DFT results

Calculations on Zr2SeS2 [C2/m] with r²SCAN yield a shear elastic modulus of 46.6 GPa, an elastic modulus of 117 GPa, a Poisson's ratio (μ) of 0.25, a density ρ of 5.03 g/cc, a modulus of hydrostatic compression of 78.6 GPa and a universal elastic anisotropy (AU) of 0.73.

With r²SCAN, we obtain for Y3Au2Ga9 [Immm] a shear elastic modulus of 45.7 GPa, an elastic modulus of 117 GPa, a Poisson's ratio (μ) of 0.28, a density ρ of 8.12 g/cc, a modulus of hydrostatic compression of 89.6 GPa and a universal elastic anisotropy (AU) of 0.34.